Computed values

Formula	Space group	Case	Functional	Result
orthorhombic Li₂AgSb	Amm2	cell parameters taken from In₂AgSb	LDA	density of states within about 0.2 eV of the Fermi level 0.333 states/eV per atom; mean Fermi velocity 4.299 10⁵ m/s
cubic CdPd₂Zn	Fm3̄m	-	optB88-vdW	density of states within about 0.2 eV of the Fermi level 0.412 states/eV per atom; mean Fermi velocity 7.940 10⁵ m/s; elastic constant C11 117.5 GPa; elastic constant C12 131.6 GPa; elastic constant C44 44.91 GPa
tetragonal Bi₂O₂Te (bismuth oxytelluride)	I4/mmm	(100) plane strained biaxially by +0.8%	LDA	density of states within about 0.2 eV of the Fermi level 0.069 states/eV per atom
hexagonal Pt₅Cu	P6̄2m	-	vdW-DF2	density of states within about 0.2 eV of the Fermi level 1.612 states/eV per atom
tetragonal TiTe₃ (titanium tritelluride)	P4/mmm	-	vdW-DF2	density of states within about 0.2 eV of the Fermi level 0.739 states/eV per atom; mean Fermi velocity 5.411 10⁵ m/s; spin polarisation near the Fermi level 60.03 %; largest spin moment on one atom 1.965 μB
CaPdCuGa2	I-4m2	-	vdW-DF3-opt1	density of states within about 0.2 eV of the Fermi level 0.452 states/eV per atom
trigonal ZnHg₂SSe₂	P3m1	P = 6 GPa	HSE06	density of states within about 0.2 eV of the Fermi level 0.280 states/eV per atom
hexagonal Cd₄IrAuIn₂	P6̄m2	-	r²SCAN	density of states within about 0.2 eV of the Fermi level 0.243 states/eV per atom